Computed values

In experiments on Nb2O5 (α), the electron mass is 4 m_e (oxygen-deficient, n-type, Seebeck effect). Within DFT (LDA), Nb₂O₅ (niobia) (Pmmn) (+2.25% biaxial strain in the (010) plane, other dimensions held) is found to have a conduction-band effective mass of 0.62 m_0.